Formula	Space group	Theory	Remark	Enthalpy of mixing ΔH_mix with respect to pure Fm-3m hafnium and Fm-3m titanium [meV per atom]
Hf3Ti	Pm-3m	PW91	doubtful: it includes the strain energy of another functional's geometry	21.87